Simulation summary

Calculations on interstitial Au in 4H-SiC in P63mc (4H polytype, charge +2, spin 1/2, about Cs symmetry, nucleus: C with 3 Si at 1.83 to 1.84 Å and 1 Au at 2.10 Å, with the most spin) with r2SCAN on HSE06 geometries (remark: in a test radical the isotropic part was over 25% off the all-electron value) yield an isotropic ¹³C hyperfine coupling a of 49.7 MHz and an axial ¹³C hyperfine coupling b (A∥ = a + 2b) of 33.0 MHz.
Calculations on a Be substitutional in C in Fd-3m (charge 0, spin 1, about Cs symmetry, nucleus: C with 4 C at 1.53 to 1.55 Å, 2.41 Å from the atom with the most spin, mean of 6 alike) with PBEsol on HSE06 geometries yield an isotropic ¹³C hyperfine coupling a of 7.04 MHz, an axial ¹³C hyperfine coupling b (A∥ = a + 2b) of 2.37 MHz and a net spin on the atom (in its Voronoi cell) of 0.034 electrons.